| compound | system | method | remark | C_Q(¹¹⁵In) [MHz] |
|---|---|---|---|---|
| amorphous InGaZnO$_4$ quenched at 270 K/ps | In atom (bonded to 5 O; 3.93 Å from the defect) at an O vacancy (charge +2; the missing O was bonded to 1 In, 1 Ga and 1 Zn; nearest metals Ga at 1.7 Å, Zn at 2.4 Å, In at 2.9 Å, Zn at 3.1 Å and In at 3.6 Å) | HSE06 on r²SCAN geometries | such values missed their lab check, which had only other elements; a learned potential made the glass; the structure isn't a minimum in HSE06 | -222 |